monoclinic (P21/c) ZrO2, clamped to the polar phase's (101) plane at -3% biaxial strain, in its own lowest orientation by r2SCAN+rVV10 (remark: the monoclinic phase is strongly distorted) -> mean Bader charge of Zr 2.69 e, mean Bader charge of O -1.34 e